Computed values

Formula; System; Theory; Remark; C_Q(¹¹⁵In) [MHz]; Electric field gradient asymmetry parameter
glassy InGaZnO4; In atom (bonded to 5 O at 2.08 to 2.30 Å), defect-free, melt-quenched sample 8; DFT-r2SCAN; "such values missed their lab check, which had only other elements; a learned potential made the glass; the sign means little, as η is near 1"; -223; 0.90